Calculated properties

Within r²SCAN+D3(BJ), stibnite Sb$_{2}$S$_{3}$ in Pnma, no. 62 (strained +1.5% in shear between [001] and [010]) is found to have a mean electron effective mass of 0.41 electron masses.

beta-oxygen (O) was studied in r²SCAN+D3(BJ), where its mean electron effective mass equals 2.82 electron masses.

ordered Mo$_{0.5}$W$_{0.5}$O$_{3}$ in P4mm, no. 99 (-1.6% uniaxial deformation along [110]) was studied in PBEsol (remark: doubtful), where its mean electron effective mass equals 0.31 electron masses.

Within LAK, Ga$_{2}$AlPSe$_{3}$ in Cm, no. 8 is found to have a mean electron effective mass of 0.19 electron masses.